DFT results

La2Ni3PdAu3 (Cm); r2SCAN; mean separation ⟨d⟩ between palladium and its 11 closest neighbors 2.941 Å; mean separation ⟨d⟩ between gold and its 11 closest neighbors 2.945 Å
CaCu3PdZn2 (Fmm2); r2SCAN; mean separation ⟨d⟩ between palladium and its 11 closest neighbors 2.748 Å